r2SCAN gives a sheet of ZrSn3S8 an EA of 5.84 eV.
LDA predicts that a 2D sheet of Pt2SnSe3S3 (remark: doubtful) has an EA of 5.49 eV.